{"compound": "amorphous form of InGaZnO4", "system": "O atom (bonded to 1 Ga and 3 Zn at 1.90 to 2.08 Å), defect-free, melt-quenched sample 3", "method": "r²SCAN with semicore states", "remark": "such values missed their lab check; a learned potential made the glass", "¹⁷O QCC (C_Q) [MHz]": -3.33}